Calculated properties

Q: What does DFT (r2SCAN) give for ZnLiBO₃ (space group C222₁)?
A: The ΔH_f is -2.20 eV per atom.